Calculations on the (112̄0) face of Y-Ni-Ga-Al compound YNi₄Ga₂Al (R3̄m) (t_film = 4.0 Å) with HSE yield a WF of 4.24 eV.

Calculations on the (010) surface of Hf6CN5 (Cmmm) (6.8 Å film) with TASK (remark: doubtful) yield a WF of 1.15 eV.

Calculations on a sheet of tin sesquiselenide (R3̄m) (thickness of 3 layers) with mTASK yield a WF of 4.82 eV.

Calculations on a (110) film of V-Cr compound V₅Cr₃ (about 8 Å thick, with molybdenum in place of the outermost chromium) with HSE yield a WF of 5.03 eV.